{"compound": "In₃GaTe₂Se₂", "system": "free-standing 2D crystal, -2% in-plane uniaxial strain perpendicular to the shortest lattice vector", "method": "PBE+D3", "m_e* [mₑ]": 0.21}
{"compound": "LaYLu₂O₆", "space_group": "Pm", "system": "+2% axial strain along [100] at fixed cross-section", "method": "GGA-PBEsol", "m_e* [mₑ]": 0.56}
{"compound": "MgCd₅Se₃Te₃", "space_group": "P3m1", "method": "r2SCAN+SOC", "m_e* [mₑ]": 0.12}
{"compound": "GeSn₂N₄", "space_group": "P2₁/m", "system": "strained +3.6% in shear between [100] and [010]", "method": "GGA-PBEsol", "m_e* [mₑ]": 0.13}
{"compound": "wurtzite AlN", "space_group": "P63mc", "system": "+0.5% biaxial strain in the (10-10) plane", "method": "revPBE+D3(BJ)", "m_e* [mₑ]": 0.32}
{"compound": "Al₇Te₁₀", "space_group": "R32", "method": "DFT-LDA", "m_e* [mₑ]": 0.78}
{"compound": "HfMoO5", "space_group": "Cm", "system": "Cm order with 71% unlike pairs", "method": "DFT-LDA", "remark": "doubtful", "m_e* [mₑ]": 2.23}
{"compound": "Al₈Te₄Se₃S", "space_group": "P3m1", "method": "r2SCAN+D3(BJ)", "m_e* [mₑ]": 0.58}